First-principles data

crystal	case	theory	Al-N distance in the transition state (breaking bond) [Å]	magnitude of the transition state's imaginary frequency (rigid slab) [cm-1]	net Bader charge on the adsorbate in the transition state [e]	zero-point correction to the forward barrier [eV]
reaction AlH(N(CH3)2)2* → AlH(N(CH3)2)* + N(CH3)2* on Al-terminated NiAl(100)	-	rev-vdW-DF2	3.27	107	-1.55	-0.07
reaction Al(N(CH3)2)2(acac)* → Al(N(CH3)2)(acac)* + N(CH3)2* on Al/Cu-terminated η2-CuAl(001) (axes b < c < a)	acac: acetylacetonate	rev-vdW-DF2	2.63	61	-1.80	-0.06